DFT results

InGa2B2P5 (R3m), (11-20) surface, 3.6 Å film
functional: r²SCAN
E_surf: 0.4 J/m^2

AuPd2InSn2 (P-3m1), (10-10) surface, 15.9 Å film
functional: r²SCAN+SOC
remark: doubtful: it includes the strain energy of another functional's geometry
E_surf: 0.3 J/m^2

SrZrPt₂ (P4/mmm), (110) facet, 4.8 Å thick layer
functional: rMS-RPBEl
remark: doubtful: it includes the strain energy of another functional's geometry
E_surf: 0.8 J/m^2

gallium (Ga) (Cmcm), (010) facet, 16.0 Å thick layer
functional: r²SCAN+D3(BJ)
E_surf: 0.9 J/m^2
experiment: Ga (Cmce): mean surface energy = 0.767 J/m² (283 to 293 K)

ordered InP₀.₆As₀.₄ (R3̄m), (112̄0) facet, 7.8 Å thick layer
functional: r²SCAN+D4
remark: doubtful: it includes the strain energy of another functional's geometry
E_surf: 0.7 J/m^2

KCuH₂ (C2/m), (110) facet, 4.2 Å thick layer
functional: HISS
remark: doubtful: it includes the strain energy of another functional's geometry
E_surf: 0.3 J/m^2

CaYPt₂ (Amm2), (010) facet, 9.6 Å thick layer
functional: N12
remark: doubtful: it includes the strain energy of another functional's geometry
E_surf: 1.3 J/m^2

SrCu₂As₂ (P4/nmm), (100) facet, 10.6 Å thick layer
functional: SevenNet-l3i5 (machine-learned potential)
E_surf: 0.6 J/m^2